Calculated properties

ZrSiC₂ (P6₃mc, no. 186), (101̄0) surface, 5.9 Å film
functional: DFT (PBE)
electron affinity: 3.61 eV

cubic gallium monophosphide, (110) surface, 15.4 Å film
functional: r2SCAN meta-GGA
electron affinity: 4.21 eV
experiment: electron affinity = 3.45 eV (single crystal, (110) face, cleaved surface, approximate preliminary value, photoemission)

InN (F-43m), (110) surface, 7.1 Å film
functional: PBE+D4
electron affinity: 4.66 eV
experiment: InN (P63mc): electron affinity = 5.8 eV (approximate value)

cadmium(II) selenide (CdSe), thin (110)-oriented layer, about 8 Å thick
functional: PBE+SOC
electron affinity: 4.71 eV

Sr₂HfSnO₆ (I4/m, no. 87), (100) surface, 11.5 Å film
functional: r2SCAN meta-GGA
electron affinity: 2.99 eV

InVC₂ (R3m, no. 160), (112̄0) surface, 8.5 Å film
functional: DFT (PBEsol)
electron affinity: 3.99 eV

4H-SiC (P63mc), (10-10) surface, 5.3 Å film, hydrogen-capped
functional: HSE06@PBE
electron affinity: 1.52 eV

zincblende SnGe, (110) surface, 4.3 Å film, hydrogen-capped
functional: DFT (PBE)
electron affinity: 3.41 eV